crystal & space group & method & result \\
\hline
Au₁₄ZnGa & Cmmm & r2SCAN meta-GGA & Drude plasma energy ħΩ_p 7.00 eV; rms Fermi velocity ⟨v_F²⟩^(1/2) 10.4 ×10⁵ m/s; ρ_0λ product 10.8 ×10⁻¹⁶ Ω m²; minimum plasma frequency 6.90 eV; highest plasma frequency ω_p in any direction 7.16 eV; best-axis ρλ 10.4 ×10⁻¹⁶ Ω m² \\
Zr2TiPd & P4/mmm & r2SCAN meta-GGA & shear modulus 37.1 GPa; Young's modulus of elasticity 101 GPa; Poisson's ratio 0.36; D_calc 7.22 g/cm^3; bulk modulus B 116 GPa; A_U 0.58 \\
Ag2Ga3Al & C2/m & r2SCAN meta-GGA & volume 17.9 Å³ per atom \\
Ba₂ZnP₂ & Ibam & r²SCAN+rVV10 & hole mass parallel to the c-axis 0.20 m_e; hole eff. mass (a direction) 2.7 m_e; hole eff. mass (b direction) 25 m_e \\
Ca₂Ga₂SiO₆(OH)₂ & I4̄2m & HSE06 hybrid DFT & theoretical minimum direct band gap 5.54 eV; theoretical electronic band gap E_g with SOC included 5.54 eV \\
K₄Au₆S₅ & P6̄2c & r²SCAN+rVV10 & average QTAIM charge of K 0.83 e; average QTAIM charge of Au -0.01 e; average QTAIM charge of S -0.65 e \\
Fe5B3 & I4/mcm & r2SCAN meta-GGA & unscreened Drude ħω_p 4.45 eV; unscreened plasma energy (minimum over polarisation directions) 4.24 eV; plasmonic quality factor −ε_1/ε_2 at 633 nm 0.04; fraction of incident sunlight absorbed by an opaque specimen 40 %; daylight transmittance of a 10 nm film 24 %; average interband dielectric loss factor ε″ over the 800–2500 nm band 39 \\
Mg₁₄NbZn & Amm2 & r2SCAN meta-GGA & NN Mg–Zn separation 3.00 Å; NN Mg–Nb separation 3.01 Å; Mg–Mg nearest-neighbor distance 3.02 Å \\